Ga2Ni5P [Pbam] by HSE06 => calculated band gap 0.00 eV
ordered Ba2Te0.5S2.5 [C2/m] by HSE06 => calculated band gap 0.00 eV
Fe2S4Zn [Ama2] by HSE06 => calculated band gap 1.53 eV
BF9Y2 [P21/m] by HSE06 => calculated band gap 9.66 eV
CuFeVO5 [Pnnm] by r²SCAN => calculated band gap 1.41 eV
Cu2F6Fe [P21] by r2SCAN+U => calculated band gap 0.18 eV
CaVC [P-1] by r²SCAN => calculated band gap 0.00 eV
ScMo2Re2C4 [P-3m1] by r²SCAN => calculated band gap 0.00 eV
thorium ditelluride [P-62m] by GGA-PBEsol => calculated band gap 0.00 eV
LuMgHf2O5N [P21] by r2SCANh => calculated band gap 5.14 eV
P4ScY3 [R-3m] by HSE06 => calculated band gap 0.00 eV
AlB3C3 [P21/c] by HSE06 => calculated band gap 2.09 eV
NTaY [P4/nmm] by r²SCAN => calculated band gap 0.00 eV
Co4Nb2TiZn [P4/mmm] by GGA-PBEsol => calculated band gap 0.00 eV
GaMoTe2 [Cmmm] by r2SCAN+rVV10 => calculated band gap 0.00 eV
AsBF6 [P212121] by r2SCAN+rVV10 => calculated band gap 6.77 eV